Calculated properties

With LDA, we obtain for CsSnP in P6_3mc an electron effective mass of 0.21 electron masses.
With LDA, we obtain for Pb3CdTe2Se2 in P2_1/m (superlattice, 2/2 stacking) (remark: doubtful: the gap is so narrow that the bands may be inverted) an electron effective mass of 0.14 electron masses.
With r2SCAN, we obtain for BaSrHfSnO6 in F-43m (superlattice, 1/1 stacking) an electron effective mass of 0.37 electron masses.
With r2SCAN, we obtain for LaAgO2 in R-3m an electron effective mass of 0.77 electron masses.
With PBEsol, we obtain for InGaAl2N4 in Pm (2 + 2 superlattice) an electron effective mass of 0.21 electron masses.
Calculations on BaSrCa2N2Cl2 in R3m (superlattice, 1/1 stacking) with PBE+D3(BJ) yield an electron effective mass of 0.86 electron masses.
Calculations on CdZnSeS in Pmm2 (superlattice, 1/1 stacking) with PBE yield an electron effective mass of 0.10 electron masses.
Calculations on Sn2Ge2SeSTe2 in Pm (superlattice, 1/1 stacking) with LDA yield an electron effective mass of 0.33 electron masses.
Calculations on ScInN2 in P3m1 (2 + 2 superlattice) with PBE yield an electron effective mass of 0.21 electron masses.
Calculations on GaAlSb2 in P-4m2 with PBE (remark: doubtful) yield an electron effective mass of 0.03 electron masses.
Calculations on Pb3CdSe2S2 in R3m (superlattice, 2/2 stacking) with LDA (VWN) yield an electron effective mass of 0.14 electron masses.
With SCAN, we obtain for CaPbSn2F4I4 in P4mm (superlattice, 1/1 stacking) an electron effective mass of 0.41 electron masses.
Calculations on BaPbHf2O6 in P4/mmm with PBEsol (remark: doubtful) yield an electron effective mass of 0.84 electron masses.
With PBE, we obtain for rock-salt BaSe in Fm-3m an electron effective mass of 0.41 electron masses.
Calculations on NaLiZn3Te4 in P-43m (1 + 1 superlattice) with LDA yield an electron effective mass of 0.10 electron masses.
With SCAN, we obtain for Zn4Se2TeS in Pm (superlattice, 1/1 stacking) an electron effective mass of 0.15 electron masses.